Calculated properties

GGA-PBE gives MgSnSiO5 (space group Amm2) a highest Gamma-point phonon wavenumber of the calculated cell of 824.2 cm^-1.

WC gives the (010) facet of FeB-type lanthanum monosilicide (8.0 Å film) an electron work function of 2.56 eV.